Simulation summary

compound	symmetry	case	functional	remark	result
wurtzite gallium nitride	P63mc	Mn_i, in the growth that favours it most, with chemical potentials relative to the elements of -0.39 eV for Mn	r²SCAN with HSE06 band edges	a lower state may be missing; an unsure finite-size correction; not checked against measurements	formation energy at the VBM for charge state +3 0.86 eV
TiO2 (rutile)	-	(001) film strained 25% of the way to the lattice of MoO2, space group I212121, the ideal rutile cell's axes a ≤ b, single domain at 0 K and fixed strain	PBEsol	the same calculation in r2SCAN+rVV10 missed its lab check; its symmetry isn't settled; undoped rutile TiO2 comes out much too soft	min. principal dielectric constant (static) 156; intermediate principal static dielectric constant 170; largest principal component of the total (electronic + ionic) static dielectric tensor 443
Ge	Fd-3m	in shear on (110) along [001], other stresses relaxed	r²SCAN	-	minimum acoustic wave modulus ρv_min² (24.5% shear strain) 11.8 GPa
bare Ru(0001)	-	tricarbonyl(trimethylenemethane)ruthenium adsorbed on a full inhibitor layer of benzaldehyde (bound by benzaldehyde → C7H5O* + ½ H2; 2.5 per nm²), less one molecule per cell,, 1.57 nm² cell	r²SCAN+rVV10	not checked against measurements; it binds more strongly between the inhibitors	adsorption energy for molecular (undissociated) adsorption, negative if favourable -0.81 eV
Pt(111)/wz-Al0.67Sc0.33N(0001)/Pt(111) heterostructure under short-circuit conditions	-	8 cation planes thick, ordered alloy with zigzag chains of the rarer cation, at +1% biaxial strain, fcc Pt strained to fit the film, abrupt single-domain model	LDA on r²SCAN+rVV10 geometries	not checked against measurements	electric field in the film perpendicular to the interfaces (positive in the polarisation direction) 1.0 MV/cm
amorphous oxide with a metal composition of In:Ga:Zn = 10:1:1	-	O atom (neighbours In at 2.09 Å (which has 5 O), In at 2.16 Å (6 O), In at 2.19 Å (6 O), In at 2.38 Å (5 O)), defect-free, quenched sample 4, 1 eV broadening, energy scale calibrated to ZnO's measured peak	r²SCAN with a full core hole	such values missed their lab check; a learned potential made the glass	X-ray absorption onset E_onset at the O K edge (0.25 Mb criterion) 531.86 eV; O K-edge XAS centroid (528–548 eV) 538.08 eV; photon energy of the 1st of 2 absorption maxima at the oxygen K edge 533.5 eV; energy position of oxygen K-edge XANES peak 2 of 2 539.1 eV
gas-phase abstraction Pt(CH3)2(cod) + CH3 → Pt(CH2)(CH3)(cod) + CH4	-	cod: 1,5-cyclooctadiene	ωB97X-D3(BJ)	-	R_C–H (reacting bond in reactant 1) 1.10 angstrom; Mayer bond order of the reacting C-H bond in the first reactant 0.96; Hirshfeld charge of Pt in the first reactant 0.36 e; net atomic charge on the first reactant's reaction-site C from Hirshfeld population analysis -0.27 e
the reaction Ta(CH3)3* → Ta(CH3)2* + CH3* on N-terminated ε-TaN(10-11)	-	-	harmonic transition-state theory on r²SCAN+rVV10//rev-vdW-DF2	the same calculation in rev-vdW-DF2 missed its lab check on barriers	log10 of the forward rate coefficient in s⁻¹ at 200 °C 10.9; log10 of the forward rate coefficient in s⁻¹ at 300 °C 11.2; log10 of the forward rate coefficient in s⁻¹ at 400 °C 11.5; log10 of the backward rate constant in site⁻¹ s⁻¹ at 300 °C and unit coverages 6.5
surface decomposition of Al(C2H5)2F* to Al(C2H5)2* + F* on the Al termination of Al3Ta(110)	-	-	harmonic transition-state theory on rev-vdW-DF2	this method missed its lab check on barriers	log10 of the forward rate coefficient in s⁻¹ at 200 °C 5.9; log10 of the forward rate coefficient in s⁻¹ at 300 °C 7.2; log10 of the forward rate coefficient in s⁻¹ at 400 °C 8.0; log10 of the backward rate constant in site⁻¹ s⁻¹ at 300 °C and unit coverages 11.7; log10 of the reaction probability per incident gas molecule at 300 °C 0.0
the reaction SiClF3* → SiF3* + Cl* on Si-terminated PtSi(011) (axes b < a < c)	-	-	harmonic transition-state theory on optB88-vdW//rev-vdW-DF2	the same calculation in rev-vdW-DF2 missed its lab check on barriers	log10 of the forward rate coefficient in s⁻¹ at 200 °C 6.2; log10 of the forward rate coefficient in s⁻¹ at 300 °C 7.2; log10 of the forward rate coefficient in s⁻¹ at 400 °C 8.0; log10 of the backward rate constant in site⁻¹ s⁻¹ at 300 °C and unit coverages -3.5; log10 of the reaction probability per incident gas molecule at 300 °C -5.6
single gas-phase pair of neutral C and Ca atoms	-	lowest electronic state found, relative to the separate atoms	scalar-relativistic Hartree-Fock	not checked against measurements	V(r = 0.8 Å) 70.63 eV; V(r = 0.9 Å) 42.02 eV; V(r = 1 Å) 25.98 eV; V(r = 1.1 Å) 17.02 eV; V(r = 1.2 Å) 11.91 eV; V(r = 1.3 Å) 8.777 eV
HfI4/a-SiO2 (dried surface, strained exposed Si, 1.4 free OH nm⁻²)	-	coverage 0.69 per nm², reacted: its Hf on 1 O, 1 of its I on 1 Si, inserted into a surface bond, and in the surface 1 Si-O bond opened	RPBE-D3//r²SCAN+rVV10	the same calculation in r2SCAN+rVV10 missed its lab check; one small patch, and a learned potential made the glass; the surface is metastable, as it has a lower form; other products may be lower	reactive chemisorption energy, gas-phase reference (negative = exothermic) -1.34 eV